r2SCAN predicts that Cs3F7Sr2 (I4/mmm, No. 139) has a magnetic moment of 0.00 μ_B/atom.